r2SCAN gives a neutral cobalt monovacancy (VCo) (6-fold site) in Co2Fe [R3m, No. 160] (Fe-rich case, periodic cell with 24 atoms) (remark: doubtful: it includes the strain energy of another functional's geometry) a formation energy of 0.0 eV. rVV10 predicts that S3SeSn4Te4 [Cm, No. 8] has a formation energy of -0.3 eV/atom. SevenNet-l3i5 (machine-learned potential) gives a neutral zirconium-on-iron antisite (ZrFe) in CaFe4Si4Zr [P4/mmm, No. 123] (40 atoms per supercell, pure elements as reference) a formation energy of 1.6 eV. vdW-DF3-opt2 predicts that the (11-20) surface of IrPd5 [P-6m2] (8.2 Å film) has a work function of 5.2 eV. r2SCAN+D3(BJ) gives a neutral sulfur monovacancy (v_S) (site 2 of 3) in MoS3SeV [Pmm2, No. 25] (cell size N_atoms = 24) a density of states within about 0.4 eV of the Fermi level of 0.424 states/eV per atom. HSE06 gives C4MoNbTi2 [R-3m, No. 166] (remark: doubtful: it includes the strain energy of another functional's geometry) a formation energy of -0.7 eV/atom. r2SCAN gives the Cd2HgS3(100) surface [Cmc21, No. 36] (12.4 Å thick film) a surface energy of 0.4 J/m2. r2SCAN predicts that a neutral native manganese interstitial (Mn_i) in BiMg14Mn [P-6m2, No. 187] (cell size N_atoms = 32) has a density of states within about 0.4 eV of the Fermi level of 0.448 states/eV per atom, a spin polarisation near the Fermi level of -19.80 %, a net spin moment of the cell of 11.37 μB and a largest spin moment on one atom of 4.337 μB. LAK predicts that a neutral native strontium interstitial (Sr_i) in AtO6RhSr [P312, No. 149] (27 atoms per supercell, pure elements as reference) (remark: doubtful: it includes the strain energy of another functional's geometry) has a formation energy of -2.8 eV. OFR2 gives a neutral Sb vacancy (5-fold site) in Sr2CaPd4Sb3 [P-4m2] (30-atom cell, from the pure elements) (remark: doubtful: it includes the strain energy of another functional's geometry) a formation energy of 2.7 eV. MACE-MPA-0 (machine-learned potential) predicts that Cu2HgSnSeS3 [Cm] has a bulk modulus of 56 GPa. HSE06 gives a tellurium substitutional on sulfur (TeS) (4-fold site) in S8Zr5 [R-3m, No. 166] (1/32 substitution) (remark: doubtful: the cells may differ in a second way, such as a distortion that only some of them made, so their differences needn't come from the stated change) a substitution energy of 1.2 eV. PBEsol+SOC gives Hg2PoTe [P4/mmm, No. 123] (remark: doubtful: it includes the strain energy of another functional's geometry) an energy of mixing from HgPo and HgTe in the Fm-3m structure of 11.48 meV/atom. optB88-vdW predicts that a neutral oxygen monovacancy (VO) (site 5 of 5) in CdMgO5Zn3 [Cm, No. 8] (30 atoms per supercell, pure elements as reference) (remark: doubtful: it includes the strain energy of another functional's geometry) has a formation energy of 3.7 eV. HSE12 predicts that a nanosheet of MoTe2 (molybdenum ditelluride) [P-6m2, No. 187] (1 monolayer) has an ionization potential of 5.3 eV. When MoTe2 (P63/mmc) is measured, the ionisation energy is 4.9 eV ((0001) face, photoemission). HISS predicts that a nanosheet of BiSiTe3 has an ionization potential of 6.0 eV.